[DFT (LDA)] B3 aluminium arsenide: total (electronic + ionic) dielectric constant = 11.5; vs experimental value: static permittivity = 10.1 (zincblende, 300 K)
[DFT-PBEsol] zinc-blende carborundum, (110) plane strained biaxially by -3%: total (electronic + ionic) dielectric constant = 10.2; vs experimental value: unstrained SiC (β, F-43m): static permittivity = 9.72 (300 K)
[DFT (LDA)] AlYO3 (P3m1): total (electronic + ionic) dielectric constant = 14.0; vs experimental value: AlYO3 (Pnma): static permittivity = 15.7 (at microwave frequency)
[DFT-PBE] MgZnO2 (R3m), -1.5% biaxial strain in the (0001) plane: total (electronic + ionic) dielectric constant = 7.6
[DFT-PBEsol] NaO3Br (P213, #198), lattice parameters set to NaO3Cl values: total (electronic + ionic) dielectric constant = 6.5; vs experimental value: unstrained NaO3Br (P213): static permittivity = 5.7 (298 K, constant stress, at 1 kHz)
[DFT-PBEsol] Cs2AgYCl6 (Fm-3m, #225), (001) plane strained biaxially by -2%: total (electronic + ionic) dielectric constant = 12.6
[DFT-PBEsol] TiGeO4 (Cmmm, #65) (remark: doubtful): total (electronic + ionic) dielectric constant = 65.3
[DFT (LDA)] K3Cl2I (P-6m2, #187): total (electronic + ionic) dielectric constant = 5.1
[DFT-PBEsol] AgCu3O2 (R-3m, #166), under 16 GPa pressure (remark: doubtful): total (electronic + ionic) dielectric constant = 13.8
[PBE+D3(BJ)] aluminium trichloride (AlCl3) (C2/m, #12), (001) plane strained biaxially by -2.4%: total (electronic + ionic) dielectric constant = 5.5
[DFT (LDA)] cubic barium difluoride: total (electronic + ionic) dielectric constant = 7.4; vs experimental value: static permittivity = 7.33 (fluorite, single crystal, at 1 MHz)
[DFT-PBE] Ga3AlP2As2 (Cm, #8), uniaxial [001] strain of -0.75% (remark: doubtful): total (electronic + ionic) dielectric constant = 13.5
[DFT-PBEsol] GeSiO4 (P2, #3), uniaxial [001] strain of -1.5%: total (electronic + ionic) dielectric constant = 5.6
[DFT-PBE] zinc telluride (ZnTe) (F-43m, #216), uniaxial [001] strain of -1.6% (remark: doubtful): total (electronic + ionic) dielectric constant = 12.0; vs experimental value: unstrained ZnTe (sphalerite, F-43m): static permittivity = 9.67
[DFT-PBEsol] cubic perovskite rubidium trifluorozincate: total (electronic + ionic) dielectric constant = 8.1
[DFT-PBE] lanthanum yttriate (LaYO3) (P3m1, #156), uniaxial [1-100] strain of +2.4%: total (electronic + ionic) dielectric constant = 24.3; vs experimental value: LaYO3 (Pnma): static permittivity = 29 (film, La2O3 and Y2O3 combined 1:1)
[RPBE] alpha-LiAlO2 (R-3m): total (electronic + ionic) dielectric constant = 13.5
[DFT (r2SCAN)] cubic cadmium difluoride, lattice parameters set to CaF2 values: total (electronic + ionic) dielectric constant = 8.8; vs experimental value: unstrained CdF2 (Fm-3m): static permittivity = 8.33 (300 K, at 0.1-10 MHz)
[DFT-PBEsol] t-zirconium(IV) oxide: total (electronic + ionic) dielectric constant = 50.0; vs experimental value: static permittivity = 26 (tetragonal, ceramic, 298 K, at 100 kHz)
[DFT-PBEsol] LaCuOS (P4/nmm), -3% uniaxial strain along [110]: total (electronic + ionic) dielectric constant = 19.9
[DFT-PBE] Mg2TiGeO6 (R3, #146): total (electronic + ionic) dielectric constant = 16.4
[DFT-PBEsol] Ga3P2As (Imm2, #44) (remark: doubtful): total (electronic + ionic) dielectric constant = 13.5
[PBE+D3(BJ)] La2Cl3I3 (Amm2, #38), uniaxial [100] strain of -1.5%: total (electronic + ionic) dielectric constant = 10.9
[DFT-PBEsol] B4As3Sb (Cm) (remark: doubtful): total (electronic + ionic) dielectric constant = 10.6
[DFT (r2SCAN)] barium lithium fluoride (LiBaF3) (Pm-3m, #221): total (electronic + ionic) dielectric constant = 12.9; vs experimental value: static permittivity = 11.71 (cubic)
[DFT-PBE] zinc-blende ZnS: total (electronic + ionic) dielectric constant = 9.4; vs experimental value: static permittivity = 8 (sphalerite)
[DFT-PBEsol] ScGaN2 (R-3m): total (electronic + ionic) dielectric constant = 46.1
[DFT-PBEsol] YGaN2 (R-3m, #166): total (electronic + ionic) dielectric constant = 51.3
[DFT-PBEsol] anatase-type SnO2 (I41/amd), +2.4% biaxial strain in the (001) plane, other dimensions held: total (electronic + ionic) dielectric constant = 10.6; vs experimental value: unstrained SnO2 (P42/mnm): static permittivity = 9 (ceramic)
[DFT-PBE] LiC (Immm, #71), (100) plane strained biaxially by -1.5%: total (electronic + ionic) dielectric constant = 6.2
[DFT-PBE] MgH4O2Cl2 (C2/m, #12): total (electronic + ionic) dielectric constant = 5.4
[DFT-PBEsol] cubic dirubidium sulfide, under 3 GPa pressure: total (electronic + ionic) dielectric constant = 5.4